Calculated properties

Calculations on α-AgGaO₂ (temp. 300 K) with r2SCAN meta-GGA yield a lattice contribution to the thermal conductivity parallel to a of 20 W/m·K, a lattice thermal conductivity along the b axis of 20 W/m·K and a c-axis phonon thermal conductivity kph of 29 W/m·K.